DFT results

Task: estimate the LDA result for HfVMo₂N₂ (Amm2, #38).
Answer: near-Fermi-level density of states (DOS, window half-width ≈ 0.2 eV) 0.698 states/eV per atom

Task: estimate the PET-OMat-S (machine-learned potential) result for Ba3Pb2Ge2 (Immm).
Answer: atomic volume 37.0 Å³ per atom